First-principles data

| Formula | Symmetry | Case | Method | Remark | Result | measured |
|---|---|---|---|---|---|---|
| Rb2K2CdP2 | R-3m | (11-20) surface, 8.7 Å film | HSE | - | theoretical min. direct gap 0.800 eV | - |
| PbMnBr4 | P2/m | 2D form, 3L | LDA | - | electron affinity 4.26 eV | - |
| Ti2CF2 | P-3m1 | sheet, 2 layers | HSE06+D3(BJ) | - | work function Φ 4.54 eV | - |
| tricopper silicide (Cu3Si) | P63/mmc | - | LDA | doubtful: it includes the strain energy of another functional's geometry | heat of formation -0.07 eV atom⁻¹ | Cu3Si (phase not stated): formation enthalpy = -13.6 kJ/mol |
| Ba2TiMnSe6 | P-3m1 | (10-10) surface, 18.0 Å film | GGA-PBEsol | not the ground state | magnetic moment 0.28 μ_B/atom | - |
| germanium phosphide (GeP) | R-3m | 2D form, 4L | r²SCAN+D3(BJ) | - | cleaving energy 0.33 J/m^2 | - |
| Y3PdAg2 | P-3m1 | substitutional lithium impurity at the palladium site, 1 out of 6 | optPBE-vdW | - | density of electronic states g(E) within roughly 0.4 eV on either side of the Fermi level 0.752 states/eV per atom | - |
| Ba2UMnS6 | Fm-3m | - | SOGGA | - | highest spin moment of any atom 3.759 μB | - |